Crystal  System  Functional  Result
NbF4I + HI → NbF3I2 + HF TS (protolysis, gas phase)  singlet pathway  ωB97X-D3(BJ)  imag. freq. (abs. value) 834 1/cm; sum of Hirshfeld charges on the atoms of the first reactant -0.04 e
SnHCl + H2 → SnH2 + HCl TS (protolysis, gas phase)  singlet pathway  ωB97X-D3(BJ)  imag. freq. (abs. value) 890 1/cm; Sn···H separation in the additional bonding contact between the reactants 2.19 Å; Mayer bond order (MBO) of the additional Sn–H bond linking the reactants 0.14; sum of Hirshfeld charges on the atoms of the first reactant 0.01 e